{"compound": "Rb2CuAgZn2S4", "space_group": "C2/m", "method": "r2SCANh", "remark": "doubtful: it includes the strain energy of another functional's geometry", "energy relative to the composition-weighted average of RbAgZnS2 and RbCuZnS2 in their Cmme forms [meV/atom]": -1.035}